Calculated properties

Within PET-OMAD-S (machine-learned potential), ordered Sn0.5Si0.5C (space group No. 160) (+0.8% (0001) biaxial strain) is found to have a mean atomic volume of 13.2 Å³ per atom.